r2SCAN+rVV10 with HSE06 band edges gives substitutional S on the Cl site in AuCl (I41/amd, No. 141) (Δμ from equilibrium with the host's decomposition products) a formation energy with Fermi level in mid gap of 0.76 eV.
r2SCAN+rVV10 with HSE06 band edges gives Si on Ga's site in AgCuGa2Te2Se2 (C2) (site 2a at 0 0.51 0, in the growth that favours it most) a formation energy with Fermi level in mid gap of 0.57 eV.
r2SCAN with HSE06 band edges gives Sn on Ge's site in Ag2SnGeS4 (Pmn21) (in the growth that favours it most) a formation energy with Fermi level in mid gap of 0.26 eV.
r2SCAN with HSE06 band edges gives an interstitial H atom in Cu2HfSe3 (C2/m, No. 12) (in the growth regime where the defect forms most readily) a formation energy with Fermi level in mid gap of 1.77 eV.
r2SCAN+rVV10 with HSE06 band edges gives substitutional F on the Se site in BaAsSe3 (P21/c, No. 14) (4e (0.13, 0.19, 0.95), under optimal growth conditions for forming this defect) (remark: further charges may be stable) a formation energy with Fermi level in mid gap of 1.23 eV.
r2SCAN with HSE06 band edges gives an interstitial H atom in RhSbS3 (Pnma, No. 62) (in the growth regime where the defect forms most readily) a formation energy with Fermi level in mid gap of 1.09 eV.
r2SCAN with HSE06 band edges gives a native O interstitial in ordered Ge0.25Si0.75O2 (P3221, No. 154) (in the growth regime where the defect forms most readily) a formation energy with Fermi level in mid gap of 3.22 eV.
r2SCAN with HSE06 band edges gives a native Mg interstitial in MgZrN2 (R-3m, No. 166) (in the growth regime where the defect forms most readily) (remark: further charges may be stable) a formation energy with Fermi level in mid gap of 2.20 eV.
r2SCAN+rVV10 with HSE06 band edges predicts that a Cd-on-Hg antisite in HgCd2S3 (Cmc21, No. 36) (in the growth regime where the defect forms most readily) (remark: Its formation energy is below zero at every Fermi level, so either the crystal takes up this defect in bulk, or a competing phase that would limit it isn't listed) has a formation energy with Fermi level in mid gap of -0.11 eV.
r2SCAN+rVV10 with HSE06 band edges predicts that F on S's site in K2ThSeS2 (C2/m) (in the growth that favours it most) (remark: further charges may be stable) has a formation energy with Fermi level in mid gap of -0.28 eV.
r2SCAN with HSE06 band edges predicts that a S vacancy defect in ordered AgGa0.5Al0.5S2 (I-4, No. 82) (in the growth regime where the defect forms most readily) has a formation energy with Fermi level in mid gap of 1.87 eV.
r2SCAN with HSE06 band edges predicts that Sc on Er's site in K4Er3ScO8 (R-3m) (in the growth that favours it most) has a formation energy with Fermi level in mid gap of 0.04 eV.